Computed values

r²SCAN predicts that the (10-10) surface of AcMg3Zn2 [P6/mmm] (remark: on the AcMg side of (10−10), C next to Ac, H to Ac and Mg) has a dissociative adsorption barrier of gas-phase CH4 (r2SCAN) of 1.084 eV, a kinetic barrier to dissociation of surface-bound CH4 with the r2SCAN meta-GGA of 1.20 eV and an ETS(CH4 dissociation, r²SCAN) of 1.08 eV.